| formula | space group | functional | lattice constant a [Å] | lattice constant c [Å] |
|---|---|---|---|---|
| ordered In0.5Ga0.5VO4 | P-3m1, No. 164 | PBE+U | 5.670 | 5.837 |